Calculated properties

reduction [TiF2(OH)3(H2O)]⁻ + e⁻ → [TiF2(OH)3(H2O)]²⁻ in water by LC-ωPBE-D3(BJ)/SMD//B3LYP-D4 with no outer waters and a literature proton hydration energy (remark: the same calculation in ωB97M-V/SMD missed its lab check; the method's mean absolute error on like measurements is 0.44 V) -> E°_red (vs. SHE) -1.45 V
GaN(10-10), with one OH on each top Ga and one H on each top N, band of the antisymmetric Ga-N stretch of NH bonded to three Ga (mixed with the Ga-O stretch of OH bonded to Ga; 11 modes per cell), 1.0 nm² cell by r2SCAN+rVV10 (remark: less sure, as it couples to atoms that were held) -> intensity-weighted ⟨ν̃_harm⟩ 597 1/cm, harmonic wavenumber after deuteration (H → D) 553 1/cm
corundum-type Ga2O3, C_O, defect charge -1, spin moment 1 μ_B, 1×10²⁰ defects per cm³, phonon-electron scattering not included by HSE06 (partly with r2SCAN force constants) + T-matrix and Boltzmann transport (remark: the same calculation in r2SCAN missed its lab check on dopants that give free carriers; the defect's scattering is probably a little low; leaves out scattering by the defect's spin or reorientation; the change in the bonds probably reaches beyond the atoms calculated) -> avg. phonon-defect relaxation rate 1/τ_def (f = 1.5 THz) 0.56 ns⁻¹, avg. phonon-defect relaxation rate 1/τ_def (f = 2 THz) 2.1 ns⁻¹, avg. phonon-defect relaxation rate 1/τ_def (f = 3 THz) 43 ns⁻¹, avg. phonon-defect relaxation rate 1/τ_def (f = 4 THz) 59 ns⁻¹, avg. phonon-defect relaxation rate 1/τ_def (f = 6 THz) 33 ns⁻¹, avg. phonon-defect relaxation rate 1/τ_def (f = 8 THz) 80 ns⁻¹
CdI2-type ZnBr2 layer stacked antiparallel on ZrSe2 in the AbC BaC configuration, stacking sequence read from the bottom up, capital letters denote anions, lattice-matched by strain by rev-vdW-DF2 with spin-orbit coupling (remark: not checked against measurements) -> valence band maximum at the Γ point with respect to the top-surface vacuum level -5.498 eV, fraction of the VBM state localized on layer 1 from the bottom 100 %, fraction of the VBM state localized on layer 2 from the bottom 0.00 %, conduction band edge at M with respect to the vacuum level above the slab -5.287 eV, contribution of layer 1 from the bottom to the conduction band minimum 99 %, contribution of layer 2 from the bottom to the conduction band minimum 1 %
amorphous InGaZnO4 with 6.9 OH per nm², reaction O-SiMe2(NMe2)* + H2O → O-SiMe2(OH)* + HNMe2 (co-reactant's ligand exchange; following O-H* + SiMe2(NMe2)2 → O-SiMe2(NMe2)* + HNMe2; the grafted Si is bonded to one O of the surface), 1.16 nm² cell by transition-state theory on rev-vdW-DF2//r2SCAN+rVV10 (remark: r2SCAN+rVV10 missed its lab check on barriers; a higher saddle may lie on the way; one patch of a glass that a learned potential made) -> common logarithm of the reaction rate in s⁻¹ per open site under 1 Torr of reactant gas at 100 °C -2.0, common logarithm of the reaction rate in s⁻¹ per open site under 1 Torr of reactant gas at 200 °C -1.3, common logarithm of the reaction rate in s⁻¹ per open site under 1 Torr of reactant gas at 300 °C -0.8, common logarithm of the reaction rate in s⁻¹ per open site under 1 Torr of reactant gas at 400 °C -0.5, base-10 logarithm of the rate constant (in s⁻¹) for surmounting the barrier from an intermediate at 100 °C -0.2, base-10 logarithm of the rate constant (in s⁻¹) for surmounting the barrier from an intermediate at 200 °C 2.4
monoclinic ZrO2 (P21/c), C on O's site, on the O site with 3 Zr neighbours at a mean 2.09 Å, net spin 0 μB at charge +6 and 1 μB at charge +5 by DD-r2SCAN (remark: it has rearranged away from the named sites; one charge is never the lowest (negative U); an unsure charge correction; such values missed their lab check) -> photon energy of vertical emission on electron capture at charge +6, if radiative 1.11 eV, vertical optical ionization energy, electron to the conduction band, initial charge state +5 4.92 eV
elementary step SiH3CH3* → SiH2CH3* + H* on NiSi2(111) (Si termination) with CH3 pre-adsorbed at 5.2 per nm², surface cell area 1.15 nm² by optB88-vdW//rev-vdW-DF2 (remark: not checked against measurements) -> reaction energy with each species adsorbed separately -0.42 eV
monoclinic HfO2 (P21/c), La on Hf's site next to Zr on Hf's site, charge +1, spin 1, about C1 symmetry by DD-PBE0 on HSE06 geometries -> net unpaired spin on all hafnium atoms combined -0.04 electrons, net unpaired spin on all lanthanum atoms combined 0.04 electrons, net unpaired spin on all oxygen atoms combined 2.03 electrons, net unpaired spin on all zirconium atoms combined -0.03 electrons
elementary step NH3* + F* → NH2* + HF* on Ir(100) by harmonic transition-state theory on optB88-vdW//rev-vdW-DF2 (remark: the same calculation in rev-vdW-DF2 missed its lab check on barriers; a lower minimum lies just before the saddle) -> log10(k_f/s⁻¹) at 200 °C, per site at unit coverages 4.2, log10(k_f/s⁻¹) at 300 °C, per site at unit coverages 5.5, log10(k_f/s⁻¹) at 400 °C, per site at unit coverages 6.4
amorphous SiO2 bearing 2.1 trimethylsiloxy groups and 2.1 OH groups per nm², etch step (*O)3Si(OH) + HF(g) + H2O(g) → (*O)2SiF(OH) + *OH + H2O(g) (HF breaking the Si-O back bond, with H2O as the proton's relay), four-coordinate Si site, Si-O = 1.60/1.61/1.62/1.65 Å in the initial state, 1.61 Å bond dissociates, 1.45 nm² periodic cell by HSE06-D3(BJ)//r2SCAN+rVV10 with a CCSD(T) cluster correction (remark: r2SCAN+rVV10 missed its lab check on barriers; a better way to the gas may need less; a higher saddle may lie on the way; a lower path may exist; one patch of a glass that a learned potential made; one site of one small amorphous model) -> overall activation energy (maximum energy rise from any state to any later state, desorption included) 1.86 eV
HfO4Zr (Pc, monoclinic), nearest-neighbor Ti_Hf–Sr_Hf pair, alloy with ordered site occupancies, energetically preferred defect structure taken separately for each charge by DD-r2SCAN (remark: the pair may not be bound; the supercell may bias an open shell's anisotropy; not checked against measurements) -> dΔE_f/dε for (001) in-plane biaxial strain (positive in tension), q = -3, ε_F = 0 at the VBM -257 meV/%, rate of change of formation energy with axial tensile strain, stress applied along [100] only, charge -3, electron chemical potential at the valence band maximum -29 meV/%
buckled-dimer Si0.5Ge0.5(100)p(2×2) surface without adsorbates, Si atom (bonded to H and 3 C) of intact adsorbed SiHMe3, coverage 0.82 × 10¹⁴ cm⁻² by r2SCAN on r2SCAN+rVV10 geometries (remark: one random arrangement of the alloy; less sure, as electrons probably drifted into a level that the hole pulls down) -> Bader charge on Si in the core-hole state, including the charge of the hole 1.68 e, number of electrons gained by the adsorbate on core-hole formation from Bader analysis, which overestimates the charge transfer 0.29
bare wurtzite ZnO(10-10), Cl atom (in Cl3Si; bonded to Si, and to Zn of the surface; Cl-Si 2.17 Å, Cl-surface Zn 2.42 Å) of the adsorbed product of the step Si2Cl6 → SiCl3* + SiCl3* (SiCl3 = trichlorosilyl), coverage 0.75 per nm² by r2SCAN on r2SCAN+rVV10 geometries (remark: the product may have lower forms) -> Bader charge on Cl in the ground state -0.70 e, Bader charge on Cl in the core-hole state, including the charge of the hole -0.02 e, number of electrons gained by the adsorbate on core-hole formation from Bader analysis, which overestimates the charge transfer 0.27
CHf (Fm-3m, cubic), dissolved Ti, rich limits from the elemental reference phases or the onset of spontaneous vacancy formation, neglecting secondary compound phases by r2SCAN meta-GGA (remark: not checked against measurements) -> equilibrium E_a for interstitial diffusion from the ground-state site, Hf-rich 9.16 eV, equilibrium E_a for interstitial diffusion from the ground-state site, C-rich 10.60 eV
non-crystalline In–Ga–Zn oxide with [In]:[Ga]:[Zn] = 2:1:1, In atom (bonded to 5 O at 2.00 to 2.36 Å), defect-free quenched configuration #8 by HSE06 on r2SCAN geometries (remark: such values missed their lab check, which had only other elements; a learned potential made the glass) -> C_Q(¹¹⁵In) -234 MHz
non-crystalline In–Ga–Zn oxide with [In]:[Ga]:[Zn] = 1:3:6, O atom (bonded to 1 In, 2 Ga and 1 Zn; 3.72 Å from the defect) at interstitial H (charge -1; as a hydroxyl; nearest metals Zn at 2.5 Å, Ga at 2.5 Å, Zn at 2.5 Å, Ga at 2.7 Å and Zn at 3.0 Å) by r2SCAN meta-GGA (remark: not checked against measurements; a learned potential made the glass; metals trap two of the electrons, and in HSE06 such forms are almost never as stable as charge +1; includes a lasting rearrangement of the glass; without the cell's charged background, about 0.2 eV higher per unit of positive charge; with the core hole its sign may differ) -> initial-state oxygen 1s core-electron binding energy minus its mean value in the film without defects -0.26 eV, initial-state O 1s core-level binding energy shift relative to the same atom in the defect-free structure -0.08 eV
GaF3(01-12) surface at a six-coordinate site, reaction Ga(acac)2* + F* → Ga vacancy + GaF(acac)2(g) at a top Ga atom (originally bonded to 6 F), 2.01 nm² surface cell by RPBE//r2SCAN+rVV10 (remark: not checked against measurements; a state may be metastable) -> desorption energy (E_des) of the etch product 0.43 eV
indium gallium oxide (amorphous, 1 In per 1 Ga), Ga atom (bonded to 4 O; 3.79 Å from the defect) at an O vacancy holding one H (charge +1; as H on metal; the missing O was bonded to 3 In and 1 Ga; nearest metals Ga at 1.9 Å, In at 2.3 Å, In at 2.6 Å, In at 2.7 Å and Ga at 3.6 Å) by r2SCAN meta-GGA (remark: such values missed their lab check; a learned potential made the glass) -> ⁷¹Ga quadrupolar coupling constant C_Q 17.7 MHz, quadrupolar asymmetry parameter η_Q 0.77
substitutional B on the Si sublattice with added H, close to the interface of SiO2 on Si(001) (model 2), depth in Si = 2.8 Å, relative to interface 1 by HISS (remark: one site in one model; one charge is only metastable; the same calculation in HSE06 missed its lab check) -> ε(-1/-2) − E_VBM, Si 1.95 eV
Co(tmeda)Cl2 adsorbed on Si-terminated CoSi2(111) precovered with 6.1 I per nm², 1.49 nm² cell, tmeda: tetramethylethylenediamine by rev-vdW-DF2 (remark: this method missed its lab check on clean surfaces; an adsorbed state may be short-lived; the clean surface was searched harder than the layer; it binds differently on the clean surface) -> shift in adsorption energy vs. the clean surface (positive if weaker) 1.99 eV
Si, nearest-neighbor Te_Si–Pt_Si pair, charge +1, spin 1/2, about Cs symmetry, nucleus: Te with 3 Si at 2.57 Å and 1 Pt at 2.59 Å, part of the defect, 2.59 Å from the atom with the most spin by r2SCAN on HSE06 geometries (remark: rough, as it's sensitive to the k-mesh; the isotropic part lacks core polarization; in a test radical the isotropic part was over 25% off the all-electron value) -> ¹²⁵Te isotropic hyperfine coupling constant A_iso 76.3 MHz, anisotropic ¹²⁵Te hyperfine constant b (A∥ = a + 2b) 7.08 MHz
2H-MoTe2 (P63/mmc), Ir on Mo's site, in the growth that favours it most, with chemical potentials relative to the elements of -0.79 eV for Ir and -0.69 eV for Mo by r2SCAN+rVV10 with HSE06 band edges (remark: the defect may not keep this charge in a larger cell; not checked against measurements) -> E_f(q = -3, E_F = E_VBM) 5.76 eV
non-crystalline In–Ga–Zn oxide with [In]:[Ga]:[Zn] = 3:1:1, In atom (with a share of the trapped electrons; neighbours O at 2.13, 2.13 and 2.18 Å; nearest metal Ga at 2.60 Å; 2.73 Å from the defect) at interstitial H (charge -1; as a hydroxyl; nearest metals In at 2.7 Å, In at 2.7 Å, In at 2.7 Å, In at 2.8 Å and Ga at 3.1 Å) by HSE06 ΔSCF on r2SCAN geometries (remark: not checked against measurements; a learned potential made the glass; metals trap two of the electrons, and in HSE06 such forms are almost never as stable as charge +1; includes a lasting rearrangement of the glass; without the cell's charged background, about 0.2 eV higher per unit of positive charge) -> In 3d BE shift vs. mean In BE of the defect-free film 0.10 eV
Al3Zr (I4/mmm), free-standing 2.8 nm thick (001) film, D023 structure, 19 atomic layers, both faces Al-terminated and cut 2.14 Å above the next Al/Zr layer, 300 K, current along [110] by PBEsol on rescaled r2SCAN geometries (remark: not checked against measurements) -> ballistic Landauer conductance per width 16.5 G₀/nm, area-normalized ballistic conductance 0.459 ×10¹⁵ S/m², (G_bal/A)/(G_bal/A)_bulk 1.06, bulk-normalized conductivity (CRTA, same τ as bulk) 0.957
wet-etch step in which aqueous F⁻ breaks the Si-O bond of the SiO2 cluster model Si(OSiH3)F2-OSiH3, 2 additional explicit H₂O, etchant at 1 mol L⁻¹, alternative pathway (associative) rather than the lowest found by ωB97M-V/C-PCM//B3LYP-D4 (remark: this method missed its lab check; rough, as a constrained structure stands in for a saddle) -> Δ‡G at 25 °C (greatest increase from the reactants or any preceding local minimum) 63.4 kJ/mol
8-formula-unit perovskite CaTiO3 supercell with 4 K for Ca and 4 Nb for Ti, one quasirandom arrangement, vanishing stress tensor, sp. gr. P1 by r2SCAN+rVV10 (remark: not checked against measurements) -> mean distance between calcium and its coordinating neighbours 2.532 Å, shortest nearest-neighbour bond length at Ca sites 2.375 Å, effective co-ordination number of calcium 8.2, maximum atomic displacement of Ca relative to its ideal position 0.45 Å, mean distance between potassium and its coordinating neighbours 2.758 Å, shortest nearest-neighbour bond length at K sites 2.549 Å
H-terminated Ge(111) surface, one H atop each top Ge atom, after Cl substitution of 4.8 H nm⁻², reaction H(surface) + 1/2 Cl2(g) → Cl(surface) + 1/2 H2(g), 1.25 nm² surface cell by HSE06//r2SCAN+rVV10 (remark: r2SCAN+rVV10 missed its lab check on metals) -> average reaction energy from zero to this coverage -1.43 eV
gas-phase silylation Cu(dmap)2 + SiH2Cl2 → Cu(SiHCl2)(dmap) + Hdmap, Hdmap: 1-dimethylamino-2-propanol, dmap: 1-dimethylamino-2-propoxide by ωB97X-D3(BJ) -> Cu–O interatomic distance for the bond that reacts in the first reactant 1.88 Å, Mayer bond order (MBO) of the reactive Cu–O bond in the first reactant 1.17, Cu Hirshfeld charge (first reactant) 0.57 e, length of the reacting H–Si bond in the second reactant 1.47 Å, Mayer bond order of the second reactant's reacting hydrogen–silicon bond 0.94
interstitial O at the Σ5 (310)[001] symmetric tilt grain boundary in bcc Mo, GB coverage: 1 O/(0.31 nm²), loading: tension along the GB normal, T: 0 K, lateral lattice: fixed, bicrystal: 52 sites, min. width: 5.2 Å, GB spacing: 13 Å, strain reference: clean bicrystal length by r2SCAN meta-GGA -> distance between the Mo-O neighbours that the load stretches most (at 0% strain) 2.25 Å, r_void (largest void, to the closest nucleus) at 0% applied strain 2.0 Å
AlSb (F-43m) with Si replacing 3.12% of the Al atoms (5.4×10²⁰ cm⁻³), ordered doping with neutral centers, lattice parameters constrained to undoped r2SCAN+rVV10 values, excluding spin-orbit coupling by HSE06 on r2SCAN geometries (remark: not checked against measurements; the conduction band edge is ill-defined) -> dopant-induced shift of the lowest split conduction-band-edge level in the minority spin channel -0.118 eV, spectral wt. (lowest CB-edge sublevel, minority spin) 45 %, doping-induced shift of the second-lowest level of the split conduction band edge (minority spin) 0.049 eV, CBM spectral weight in the second lowest of its split levels (minority spin) 52 %
Rh(CH3)(CO)2* → Rh(CO)2* + CH3* on Rh(100) by RPBE//rev-vdW-DF2 -> E_a from the adsorbed reactant 0.05 eV
otherwise H-covered diamond(111), reaction BH2* → BH* + H* (decomposition of an adsorbed fragment; the group's H moves to a surface C atom that is two bonds from its site) at two neighbouring top atoms (C-BH2 and bare C), 0.88 nm² cell by transition-state theory on HSE06-D3(BJ)//r2SCAN+rVV10 with a ωB97M-V cluster correction (remark: r2SCAN+rVV10 missed its lab check on barriers) -> log₁₀(k/s⁻¹) for barrier crossing at 700 °C 6.9, log₁₀(k/s⁻¹) for barrier crossing at 900 °C 7.9, log₁₀(k/s⁻¹) for barrier crossing at 1100 °C 8.6